[HSE06-D3(BJ)//r2SCAN+rVV10] Si(001) surface with a 2×1 surface unit cell and H termination, neutral P atom on Si's site, slab model with a 2.36 nm² lateral cell (remark: r2SCAN+rVV10 missed its lab check; its electronic state is in doubt): segregation energy from the ninth atomic layer to the top atomic layer (negative if favourable) = 0.05 eV, segregation energy from the ninth atomic layer to the second atomic layer (negative if favourable) = -0.06 eV, segregation energy from the ninth atomic layer to the third atomic layer (between the dimer rows) (negative if favourable) = 0.25 eV, segregation energy from the ninth atomic layer to the third atomic layer (under a dimer row) (negative if favourable) = -0.23 eV, segregation energy from the ninth atomic layer to the fourth atomic layer (between the dimer rows) (negative if favourable) = 0.18 eV, segregation energy from the ninth atomic layer to the fourth atomic layer (under a dimer row) (negative if favourable) = -0.10 eV
[DD-PBE0 on HSE06 geometries] α-Al2O3 [R-3c], As on O's site, charge 0, spin 1/2, about C2 symmetry, nucleus: O with 4 Al at 1.85 to 1.95 Å, 2.96 Å from the atom with the most spin, mean of 2 alike: isotropic ¹⁷O hyperfine coupling a = -8.93 MHz, axial ¹⁷O hyperfine coupling b (A∥ = a + 2b) = -2.30 MHz, quadrupole coupling eQVzz/h of ¹⁷O = -2.61 MHz, net spin on the atom (in its Voronoi cell) = 0.016 electrons
[transition-state theory on ωB97M-V//r2SCAN+rVV10] model SiOCH: methylated a-SiO₂, 2.8 Si-CH₃ nm⁻², 1.4 OH nm⁻², butyl(dimethylamino)dimethylsilane adsorbed, 1.45 nm² of surface per supercell (remark: not checked against measurements; one patch of a glass that a learned potential made; the slab may have a lower form): Arrhenius activation energy of molecular desorption (250 °C) = 0.96 eV, log10 of the rate constant of molecular desorption in s⁻¹ (150 °C) = 7.7, log10 of the rate constant of molecular desorption in s⁻¹ (250 °C) = 9.9, log10 of the rate constant of molecular desorption in s⁻¹ (350 °C) = 11.4, log10 of the rate constant of molecular desorption in s⁻¹ (450 °C) = 12.4
[r²SCAN] amorphous In-Ga-Zn oxide (In:Ga:Zn = 3:1:2), 11 O atoms (those within 4 Å of the defect) at an O vacancy (charge +2; the missing O was bonded to 3 In and 1 Zn; nearest metals In at 2.4 Å, In at 2.4 Å, In at 2.4 Å, Zn at 2.9 Å and In at 3.2 Å) (remark: not checked against measurements; a learned potential made the glass; without the cell's charged background, about 0.2 eV higher per unit of positive charge): mean initial-state O 1s binding-energy shift (relative to the same atoms without the defect) = 0.19 eV
[r2SCAN with HSE06 band edges] ZnInGaO₄ [R3m], W replacing Ga (WGa) (remark: spin-orbit coupling matters here, and is left out; less sure for a partly filled d or f shell; an unsure finite-size correction; the host's gap may be too narrow): transition level above valence band (+3/+2) = 2.15 eV, transition level below conduction band (+3/+2) = 0.88 eV
[ωB97M-V/SMD//B3LYP-D4] the intermediate in the aqueous cleavage of the Si-N bond of Si(NH2)2F-NHSiH3 (a cluster model of silicon nitride) by F⁻, 1 further explicit water, etchant at 1 mol/L, associative path; at this point: adduct: Si-N Wiberg bond order (bond to the leaving group) = 0.70, intrinsic atomic orbital charge on the central Si = 1.83 e, intrinsic atomic orbital charge on the leaving N = -1.19 e
[B2GP-PLYP-D3(BJ)//ωB97X-D3(BJ)] gas-phase dissociation Zr(CH2tBu)Cl3 → ZrCl3 + CH2tBu (remark: not checked against measurements): bond dissociation energy at 0 K = 2.96 eV
[r²SCAN] interstitial H near the interface of Si3N4 on the polar faces of Al0.25Ga0.75N, 5.0 Å into the amorphous Si3N4 from interface 1, the metal face, (0001), of Al0.25Ga0.75N against Si3N4, bonded to 1 N at charge +1, bonded to 1 Si at charge -1 (remark: one site in one model; its depth differs with its charge; the same calculation in HSE06 missed its lab check): effective correlation energy U (charge 0) = -3.01 eV
[optB88-vdW//rev-vdW-DF2] Al(CH₃)₂F(a) → Al(CH₃)₂(a) + F(a) on NiAl(110)-Al/Ni (remark: this method puts whole depositions too far uphill): reaction energy (each species adsorbed separately) = 0.62 eV
[r2SCAN+rVV10] Cl/Si(100)-(2×1) at one Cl per dimer atom, tricarbonyl(2,3-dimethylbutadiene)ruthenium adsorbed, 1.18 nm² of surface per supercell: change in the cell's dipole moment on adsorption (positive if its positive end points outward) = -0.02 e Å, zero-point correction to the adsorption energy = 0.01 eV, harmonic entropy of adsorption (250 °C, 1 bar) = -188 J/(mol K)
[PBEsol on r2SCAN+rVV10 geometries] Cd-substituted perovskite SrTiO₃ (1 Cd on Sr sites per 4 formula units), stress-free, space group Cm, pseudocubic axes a ≤ b ≤ c (remark: not checked against measurements): mean Born effective charge of Ti along a = 6.92 e, mean Born effective charge of Ti along b = 7.22 e, mean Born effective charge of Ti along c = 6.86 e, mean Born effective charge of O along a = -3.14 e, mean Born effective charge of O along b = -3.27 e, mean Born effective charge of O along c = -3.14 e
[LDA on r2SCAN+rVV10 geometries] t-ZrO₂ (001) slab in vacuum (P42/nmc, 6 cation layers), 3.6 × 3.6 × 5.2 Å cell setting, each surface with 1 × (2 N in place of 3 O) per 26 Å² cell (remark: not checked against measurements): energy of the crystal that it was cut from relative to the bulk monoclinic (P21/c) phase = 54.7 meV per cation
[LDA] Yb-doped tetragonal (P42/nmc) ZrO₂ with Yb on 12.5% of cation sites and compensating vacancies on 3.12% of O sites, σ = 0, single SQS configuration, Zr₂₈Yb₄O₆₂ (remark: not checked against measurements): mean optical permittivity = 5.42
[harmonic transition-state theory on RPBE//rev-vdW-DF2] step in which adsorbed CH₃C(CH)C(CH₂)CH₃ and adsorbed O react to give adsorbed CH₃C(C)C(CH₂)CH₃ and adsorbed OH on Ru(101̄5): log10 of the forward rate constant in s⁻¹ (200 °C, per site at unit coverages) = 2.9, log10 of the forward rate constant in s⁻¹ (300 °C, per site at unit coverages) = 4.7, log10 of the forward rate constant in s⁻¹ (400 °C, per site at unit coverages) = 5.9, log10 of the backward rate constant in s⁻¹ (300 °C, per site at unit coverages) = 1.5
[RPBE at r2SCAN's lattice] anatase TiO₂ [I4₁/amd], H-H pair (Hᵢ–Hᵢ), charge +2, C2h symmetry, local vibrational mode: the highest of 4, shared by the defect's H and H: harmonic wavenumber = 3508 cm-1
[r2SCAN+rVV10] one Zr atom on free-standing monolayer 1H-MoS2 with Nb in place of one Mo, where it lands: Bader charge of Zr = 1.17 e, Hirshfeld moment of Zr = 1.94 μB, net spin moment = 3 μB, shortest Zr-S distance = 2.53 Å, shortest Zr-Nb distance = 3.27 Å
[PBE0-D3(BJ)//ωB97X-D3(BJ)] the gas-phase protolysis MoCp(CO)2(NO) + HCOOH → Mo(HCOO)(CO)2(NO) + CpH (remark: the same calculation in ωB97M-V missed its lab check on transition metals' reaction enthalpies): reaction enthalpy at 298 K = 97.8 kJ/mol
[PBEsol] Σ3 [11̄0] asymmetric tilt grain boundary with (771)/(113) boundary planes in fcc Ag (remark: the same calculation in r2SCAN missed its lab check; sensitive to the k-points): grain boundary energy = 0.288 J/m²
[PBEsol on HSE06 geometries] ZB GaAs, Ga vacancy (VGa), S = 1/2 center, net charge -2, symmetry ~C3v (remark: sensitive to the k-mesh): net spin on all the As atoms = 0.83 electrons, net spin on all the Ga atoms = 0.17 electrons
[ωB97M-V//ωB97X-D3(BJ)] exchange reaction MoF₆(g) + Al(N(CH₃)₂)3(g) → Mo(N(CH₃)₂)F₅(g) + Al(N(CH₃)₂)2F(g) (remark: not checked against measurements): transition-state enthalpy at 298 K (relative to the separated reactants, singlet path, step 1 of 2) = -5.5 kJ/mol
[r2SCAN+rVV10] antipolar Pbca phase of HfO₂ with Sr substituted on 3.12% of the cation sites and 1.56% of the O sites vacant for charge compensation, epitaxial constraint: polar phase (001), biaxial strain -2%, orientation of lowest energy for this phase, 1 SQS, Hf₃₁SrO₆₃: effective coordination number of Sr = 6.3, mean bond length of Sr = 2.459 Å, effective coordination number of Hf = 6.7, mean bond length of Hf = 2.128 Å, effective coordination number of O = 3.4, mean bond length of O = 2.128 Å
[r2SCAN+rVV10] SiHMe3 adsorbed on chlorinated monoclinic HfO2(-111), with 2.3 terminal Cl and 6.9 bridging Cl per nm², adsorbed without dissociation, 0.76/nm² (remark: not checked against measurements): adsorption energy (negative if bound) = -0.39 eV
[a mean-field microkinetic model on r2SCAN+rVV10//rev-vdW-DF2 (worse than guessing on published processes)] AB-type thermal ALD process for Ir on Ir(111) (A = [Ir(cod)(EtCp)], B = O₃), doses: 10 Pa for 2 s then 100 Pa for 10 s, with 5 s purges, cod: 1,5-cyclooctadiene (remark: this model missed its lab check; the model has no sink for the precursor's carbon, so any that stays limits growth; saturation is unsure, as dense layers rebuild the surface; self-limited growth): net Ir growth per cycle (400 °C) = 1.3 atoms/nm²
[PBE0-D3(BJ)//ωB97X-D3(BJ)] gaseous SnCl(OEt), name: chloro(ethoxo)tin (remark: not checked against measurements): vertical ionization energy = 9.60 eV, adiabatic ionization energy = 9.04 eV, vertical electron affinity = 0.85 eV, adiabatic electron affinity = 1.10 eV, anion vertical detachment energy = 1.26 eV